Computed values

PET-MAD-S 1.6 (machine-learned potential) predicts that Nb2GaAl3 [R-3m] has a C44 of 90.82 GPa, a ν (Hill average) of 0.232, a longitudinal sound speed in the polycrystalline material of 6.659 km s⁻¹, a S-wave velocity of the polycrystalline material of 3.933 km s⁻¹ and a Debye temperature from elastic constants of 520.4 K.
BEEF-vdW predicts that KIBr2 [#194] has a C44 of -0.53 GPa.
WC predicts that BaCaAuP [#216] has a C44 of 10.79 GPa, a ν (Hill average) of 0.338, a longitudinal sound speed in the polycrystalline material of 3.407 km s⁻¹, a S-wave velocity of the polycrystalline material of 1.684 km s⁻¹ and a Debye temperature from elastic constants of 190.1 K.
DFT-PBEsol gives thorite (thorium orthosilicate) a C44 of 60.78 GPa, a ν (Hill average) of 0.348, a longitudinal sound speed in the polycrystalline material of 6.186 km s⁻¹, a S-wave velocity of the polycrystalline material of 2.988 km s⁻¹ and a Debye temperature from elastic constants of 421.2 K.
PET-OMat-S (machine-learned potential) predicts that IrRhCu2 [#99] has a C44 of 116.2 GPa, a ν (Hill average) of 0.294, a longitudinal sound speed in the polycrystalline material of 4.894 km s⁻¹, a S-wave velocity of the polycrystalline material of 2.645 km s⁻¹ and a Debye temperature from elastic constants of 371.8 K.
MACE-MPA-0 (machine-learned potential) predicts that Ta2Ti3Mn [#166] has a C44 of 48.53 GPa, a ν (Hill average) of 0.339, a longitudinal sound speed in the polycrystalline material of 5.077 km s⁻¹, a S-wave velocity of the polycrystalline material of 2.508 km s⁻¹ and a Debye temperature from elastic constants of 332.3 K.
PET-OMat-S (machine-learned potential) predicts that ordered Mg0.4Hg0.4Zn0.2Te [#160] has a C44 of 11.56 GPa, a ν (Hill average) of 0.330, a longitudinal sound speed in the polycrystalline material of 3.067 km s⁻¹, a S-wave velocity of the polycrystalline material of 1.545 km s⁻¹ and a Debye temperature from elastic constants of 158.5 K.
MACE-MPA-0 (machine-learned potential) predicts that NaInRuH6 [#149] has a C44 of 14.12 GPa, a ν (Hill average) of 0.316, a longitudinal sound speed in the polycrystalline material of 4.688 km s⁻¹, a S-wave velocity of the polycrystalline material of 2.431 km s⁻¹ and a Debye temperature from elastic constants of 361.3 K.
PET-MAD-S 1.6 (machine-learned potential) gives RuIr2Si2 [#164] a C44 of 120.4 GPa, a ν (Hill average) of 0.306, a longitudinal sound speed in the polycrystalline material of 5.136 km s⁻¹, a S-wave velocity of the polycrystalline material of 2.717 km s⁻¹ and a Debye temperature from elastic constants of 375.0 K.
DFT-PBEsol predicts that ordered InAs0.2Sb0.8 [#119] has a C44 of 27.51 GPa, a ν (Hill average) of 0.296, an empirical-model Hv of 3.180 GPa, a longitudinal sound speed in the polycrystalline material of 3.588 km s⁻¹, a S-wave velocity of the polycrystalline material of 1.930 km s⁻¹ and a Debye temperature from elastic constants of 199.3 K.
MACE-MPA-0+D3(BJ) (machine-learned potential) gives CsLiZnO2 [#119] a C44 of 11.77 GPa, a ν (Hill average) of 0.266, a longitudinal sound speed in the polycrystalline material of 3.927 km s⁻¹, a S-wave velocity of the polycrystalline material of 2.217 km s⁻¹ and a Debye temperature from elastic constants of 296.3 K.
SevenNet-0+D3(BJ) (machine-learned potential) predicts that RbCaCO3F [#187] has a C44 of 18.26 GPa, a ν (Hill average) of 0.302, a longitudinal sound speed in the polycrystalline material of 5.147 km s⁻¹, a S-wave velocity of the polycrystalline material of 2.741 km s⁻¹ and a Debye temperature from elastic constants of 367.9 K.
DFT-PBEsol predicts that HfAuGa [#216] has a C44 of 72.88 GPa, a ν (Hill average) of 0.322, a longitudinal sound speed in the polycrystalline material of 4.109 km s⁻¹, a S-wave velocity of the polycrystalline material of 2.107 km s⁻¹ and a Debye temperature from elastic constants of 259.7 K.
PET-MAD-S 1.6 (machine-learned potential) predicts that In2Ga3Al2As7 [#160] has a C44 of 30.24 GPa, a ν (Hill average) of 0.266, an empirical-model Hv of 5.196 GPa, a longitudinal sound speed in the polycrystalline material of 4.673 km s⁻¹, a S-wave velocity of the polycrystalline material of 2.639 km s⁻¹ and a Debye temperature from elastic constants of 301.2 K.
PET-OMAD-S (machine-learned potential) gives CsGaAsH [#156] a C44 of 22.02 GPa, a ν (Hill average) of 0.253, a longitudinal sound speed in the polycrystalline material of 3.447 km s⁻¹, a S-wave velocity of the polycrystalline material of 1.982 km s⁻¹ and a Debye temperature from elastic constants of 227.2 K.
hybrid DFT (HSE06) gives RuCuZn2 [#225] a C44 of 101.0 GPa and a ν (Hill average) of 0.324.
PET-MAD-S 1.6 (machine-learned potential) gives LiAgGa2S4 [I-42m] a C44 of 25.16 GPa, a ν (Hill average) of 0.323, a longitudinal sound speed in the polycrystalline material of 4.726 km s⁻¹, a S-wave velocity of the polycrystalline material of 2.418 km s⁻¹ and a Debye temperature from elastic constants of 294.0 K.
MACE-MPA-0 (machine-learned potential) predicts that LaYCdZn [#99] has a C44 of 33.18 GPa, a ν (Hill average) of 0.293, a longitudinal sound speed in the polycrystalline material of 3.480 km s⁻¹, a S-wave velocity of the polycrystalline material of 1.881 km s⁻¹ and a Debye temperature from elastic constants of 209.6 K.
MACE-MPA-0 (machine-learned potential) predicts that TaVFe4Ga2 [#139] has a C44 of 120.5 GPa, a ν (Hill average) of 0.302, a longitudinal sound speed in the polycrystalline material of 5.668 km s⁻¹, a S-wave velocity of the polycrystalline material of 3.017 km s⁻¹ and a Debye temperature from elastic constants of 431.3 K.
DFT (LDA) predicts that HfCu2Zn [#225] has a C44 of 76.59 GPa, a ν (Hill average) of 0.361, a longitudinal sound speed in the polycrystalline material of 4.494 km s⁻¹, a S-wave velocity of the polycrystalline material of 2.094 km s⁻¹ and a Debye temperature from elastic constants of 294.0 K.
rigid-ion Morse (force field) gives ZrGe2O6 [#162] a C44 of 175.7 GPa, a ν (Hill average) of 0.262, a longitudinal sound speed in the polycrystalline material of 8.914 km s⁻¹, a S-wave velocity of the polycrystalline material of 5.062 km s⁻¹ and a Debye temperature from elastic constants of 766.5 K.
SevenNet-0 (machine-learned potential) predicts that WRu2Ir [#123] has a C44 of 127.3 GPa, a ν (Hill average) of 0.370, a longitudinal sound speed in the polycrystalline material of 5.112 km s⁻¹, a S-wave velocity of the polycrystalline material of 2.324 km s⁻¹ and a Debye temperature from elastic constants of 319.0 K.
PET-OMAD-S (machine-learned potential) predicts that TiMo2Ru3 [#123] has a C44 of 112.9 GPa, a ν (Hill average) of 0.333, a longitudinal sound speed in the polycrystalline material of 6.111 km s⁻¹, a S-wave velocity of the polycrystalline material of 3.061 km s⁻¹ and a Debye temperature from elastic constants of 421.5 K.
DFT (LDA) predicts that AgRhPdZn [#216] has a C44 of 92.49 GPa and a ν (Hill average) of 0.419.